{"formula": "Fe6 In1 Sb1", "sg": "P4/mmm, tetragonal", "case": "+3.6% biaxial strain in the (001) plane, other dimensions held", "xc": "LDA", "E(ε) − E(0) [meV per atom]": 38.18, "mean biaxial stress (tension positive) [GPa]": 11.99}
{"formula": "Hf1 O6 Rh1 Sr2", "sg": "Fm-3m, cubic", "case": "at 10 GPa", "xc": "TASK", "computed energy gap [eV]": 0.00}
{"formula": "S8 Ta1 Ti1 V1 Zr1", "sg": "P2/m, monoclinic", "xc": "SOGGA11", "electronic DOS in a window of about ±0.4 eV centered on the Fermi energy [states/eV per atom]": 0.392, "spin polarization near the Fermi level [%]": 38.18, "max. atomic spin moment m_s [μ_B]": 1.355}
{"formula": "Au2 F6 Ti1", "sg": "P-31m, trigonal", "xc": "r2SCAN", "remark": "without LO-TO splitting", "maximum zone-center phonon frequency (no LO-TO splitting) [cm⁻¹]": 598}
{"formula": "HfZrTaS6", "case": "sheet", "xc": "PBEsol", "electronic DOS in a window of about ±0.2 eV centered on the Fermi energy [states/eV per atom]": 0.309}
{"formula": "Ni6Cu2SnPb11", "sg": "Pm", "xc": "r2SCAN", "formation energy per atom [eV per atom]": 0.10}
{"formula": "C1 Fe1 Ga1 V1", "sg": "P-3m1, trigonal", "xc": "LDA", "magnetic moment [μB/atom]": 0.32}
{"formula": "C2 Mn6 O1", "sg": "Cmmm, orthorhombic", "xc": "HSE06", "electronic DOS in a window of about ±0.4 eV centered on the Fermi energy [states/eV per atom]": 0.261, "spin polarization near the Fermi level [%]": -22.32, "max. atomic spin moment m_s [μ_B]": 3.690}